Calculated properties

We ran HSE06 on r2SCAN geometries on a Ga atom (bonded to 4 O at 1.83 to 1.85 Å) in amorphous InGaZnO4 (defect-free, quenched sample 2) (remark: such values missed their lab check; a learned potential made the glass) and found that its quadrupole coupling C_Q of ⁷¹Ga is -12.1 MHz.
We ran HSE06 on r2SCAN geometries on a Ga atom (bonded to 4 O; 3.33 Å from the defect) at an O vacancy holding two H (charge +2; as one H on metal and a hydroxyl; the missing O was bonded to 1 In and 2 Ga; nearest metals Ga at 1.6 Å, Ga at 2.0 Å, In at 2.6 Å, Ga at 3.2 Å and Ga at 3.3 Å) in amorphous In-Ga-Zn oxide (In:Ga:Zn = 1:4:1) (remark: such values missed their lab check; a learned potential made the glass) and found that its quadrupole coupling C_Q of ⁷¹Ga is 16.9 MHz.
We ran r2SCAN on a Ga atom (bonded to 5 O; 3.77 Å from the defect) at interstitial H (charge -1; as H on metal; nearest metals Ga at 1.5 Å, Ga at 2.0 Å, Ga at 3.2 Å, Zn at 3.3 Å and Ga at 3.6 Å) in amorphous Ga-Zn-O with Ga:Zn = 5:1 (remark: such values missed their lab check; a learned potential made the glass; usually not the lowest form at this charge; includes a lasting rearrangement of the glass; the sign means little, as η is near 1) and found that its quadrupole coupling C_Q of ⁷¹Ga is 12.2 MHz and its field-gradient asymmetry η is 0.91.
We ran r2SCAN on a Ga atom (bonded to 4 O at 1.79 to 1.90 Å) in amorphous oxide with a metal composition of In:Ga:Zn = 1:3:2 (no defects, quench #5) (remark: such values missed their lab check; a learned potential made the glass) and found that its quadrupole coupling C_Q of ⁷¹Ga is -22.6 MHz and its field-gradient asymmetry η is 0.46.
We ran r2SCAN on a Ga atom (bonded to 5 O; 3.48 Å from the defect) at interstitial H (charge -1; as H on metal; nearest metals Ga at 1.6 Å, Ga at 2.4 Å, Ga at 2.6 Å, Ga at 2.9 Å and Ga at 2.9 Å) in amorphous form of Ga<sub>2</sub>O<sub>3</sub> (remark: such values missed their lab check; a learned potential made the glass; the structure isn't a minimum in HSE06; usually not the lowest form at this charge) and found that its quadrupole coupling C_Q of ⁷¹Ga is 11.6 MHz and its field-gradient asymmetry η is 0.88.
We ran HSE06 on r2SCAN geometries on a Ga atom (bonded to 5 O; to 4 O without the defect; 2.46 Å from the defect) at an O vacancy holding two H (charge +2; as one H on metal and a hydroxyl; the missing O was bonded to 1 In and 3 Zn; nearest metals In at 2.0 Å, Zn at 2.1 Å, Zn at 2.3 Å, Zn at 2.8 Å and Zn at 3.1 Å) in amorphous oxide with a metal composition of In:Ga:Zn = 3:1:1 (remark: such values missed their lab check; a learned potential made the glass) and found that its quadrupole coupling C_Q of ⁷¹Ga is -14.9 MHz.
When a Ga atom (neighbours O at 1.86, 1.88, 1.89, 2.02 and 2.08 Å; nearest metal Ga at 3.03 Å; 2.83 Å from the defect) at interstitial H (charge +1; as a hydroxyl; nearest metals Ga at 2.5 Å, In at 2.7 Å, Ga at 2.8 Å, Zn at 2.8 Å and In at 2.9 Å) in amorphous In-Ga-Zn oxide (In:Ga:Zn = 2:2:1) is calculated with r2SCAN (remark: such values missed their lab check; a learned potential made the glass), the quadrupole coupling C_Q of ⁷¹Ga is -19.6 MHz and the field-gradient asymmetry η is 0.85.
We ran HSE06 on r2SCAN geometries on a Ga atom (bonded to 5 O at 1.84 to 2.06 Å) in amorphous In-Ga-Zn oxide (In:Ga:Zn = 1:2:1) (defect-free, quenched sample 2) (remark: such values missed their lab check; a learned potential made the glass; the sign means little, as η is near 1) and found that its quadrupole coupling C_Q of ⁷¹Ga is -13.6 MHz.
When a Ga atom (bonded to 4 O at 1.83 to 1.91 Å) in amorphous oxide with a metal composition of In:Ga:Zn = 1:1:4 (no defects, quench #4) is calculated with LAK on r2SCAN geometries (remark: such values missed their lab check; a learned potential made the glass), the quadrupole coupling C_Q of ⁷¹Ga is 23.9 MHz.
We ran LAK on r2SCAN geometries on a Ga atom (bonded to 4 O; 3.77 Å from the defect) at interstitial H (charge -1; as a hydroxyl; nearest metals Zn at 2.5 Å, Zn at 2.6 Å, In at 2.6 Å, In at 2.8 Å and Ga at 2.8 Å) in amorphous oxide with a metal composition of In:Ga:Zn = 2:1:1 (remark: such values missed their lab check; a learned potential made the glass; metals trap two of the electrons, and in HSE06 such forms are almost never as stable as charge +1; includes a lasting rearrangement of the glass) and found that its quadrupole coupling C_Q of ⁷¹Ga is 11.5 MHz.
When a Ga atom (bonded to 5 O; 3.83 Å from the defect) at an O vacancy (charge 0; the missing O was bonded to 3 In and 1 Ga; nearest metals Ga at 1.6 Å, In at 1.9 Å, In at 2.4 Å, In at 2.5 Å and In at 3.7 Å) in amorphous In-Ga-O with In:Ga = 3:1 is calculated with LAK on r2SCAN geometries (remark: such values missed their lab check; a learned potential made the glass), the quadrupole coupling C_Q of ⁷¹Ga is 13.7 MHz.
When a Ga atom (bonded to 4 O; 3.48 Å from the defect) at an O vacancy (charge 0; the missing O was bonded to 3 In; nearest metals In at 1.7 Å, In at 1.9 Å, In at 2.6 Å, Ga at 3.4 Å and Ga at 3.5 Å) in amorphous In-Ga oxide (In:Ga = 1:1) is calculated with LAK on r2SCAN geometries (remark: such values missed their lab check; a learned potential made the glass), the quadrupole coupling C_Q of ⁷¹Ga is 25.1 MHz.
We ran HSE06 on r2SCAN geometries on a Ga atom (with a share of the trapped electrons; neighbours O at 1.86, 1.88 and 1.91 Å; nearest metal Ga at 2.43 Å; 3.22 Å from the defect) at an O vacancy holding one H (charge -1; as H on metal; the missing O was bonded to 3 Ga; nearest metals Ga at 1.9 Å, Ga at 2.0 Å, Ga at 2.6 Å, Ga at 3.2 Å and Ga at 3.4 Å) in amorphous In-Ga-O with In:Ga = 1:5 (remark: such values missed their lab check; a learned potential made the glass; metals trap two of the electrons, and in HSE06 such forms are almost never as stable as charge +1; the sign means little, as η is near 1) and found that its quadrupole coupling C_Q of ⁷¹Ga is -26.4 MHz and its field-gradient asymmetry η is 0.97.